{"formula": "AlN (aluminium nitride)", "case": "nearest-neighbor S_N–Ge_Al pair, charge +1, spin 1/2, about Cs symmetry, nucleus: Ge with 3 N at 1.90 to 1.91 Å and 1 S at 2.34 Å, part of the defect and with the most spin", "xc": "PBEsol on HSE06 geometries", "remark": "this charge is never the stable one; the isotropic part lacks core polarization", "isotropic hyperfine coupling A_iso of the ⁷³Ge nucleus [MHz]": -322, "⁷³Ge axial hyperfine parameter b (defined by A∥ = a + 2b) [MHz]": -14.3}
{"formula": "LiF(100)", "case": "ligand transfer F* + Ga(NMe2)3 → NMe2* + GaF(NMe2)2, which hands NMe2 to a top Li atom (originally bonded to 5 F), simulation cell with a 1.18 nm² cross-section parallel to the surface", "xc": "r²SCAN+rVV10", "remark": "the product has a lower form", "new nitrogen–lithium bond length in the product [angstrom]": 2.01}
{"formula": "Ir(PF3)4 adsorbed on Ir(111) precovered with 3.7 N per nm²", "case": "1.61 nm² cell", "xc": "r²SCAN+rVV10//rev-vdW-DF2", "remark": "the same calculation in rev-vdW-DF2 missed its lab check on clean surfaces; an adsorbed state may be short-lived", "energy of formation from Ir(s), HF(g), PH₃(g) and H₂(g) [eV]": -9.88}
{"formula": "wurtzite InN", "sg": "P63mc", "case": "interstitial Au", "xc": "r²SCAN with HSE06 band edges + a hydrogenic model with r²SCAN's band mass", "remark": "an unsure finite-size correction; a lower state may be missing; spin-orbit coupling matters here, and is left out; less sure for a partly filled d or f shell; this method missed its lab check", "trap level Et − Ev (0/1+) [eV]": 0.67, "donor ionization energy (0/1+) [eV]": 0.01}